[PBEsol] Hg2GeTe4 (space group I-42m): mean atomic volume = 33.4 Å3/atom
[HSE06] PbGeBr4 (space group C2) (remark: doubtful: it includes the strain energy of another functional's geometry): formation enthalpy = -0.82 eV/atom
[r2SCAN] NaScBi2O6 (space group R3): directionally averaged hole effective mass (harmonic mean) = 1.700 mₑ
[r2SCAN] InGaSb2 (space group P4/mmm), +2% [110] uniaxial strain (remark: doubtful: the k-mesh, or the interpolation on it, may be too coarse): strain energy per atom = 3.483 meV per atom, tension-positive uniaxial stress = 1.843 GPa
[r2SCAN] Sc4AuAg2Cd (space group R-3m), +1% uniaxial strain along [0001]: theoretical E_g = 0.00 eV
[r2SCAN] Cu3AsS3Se (space group Ama2): theoretical E_g = 0.00 eV
[r2SCAN] HgGa2Te2Se2 (space group P1): m_e* = 0.12 mₑ
[HSE06] tetragonal BiFeO3, +2.4% [110] uniaxial strain: theoretical E_g = 2.83 eV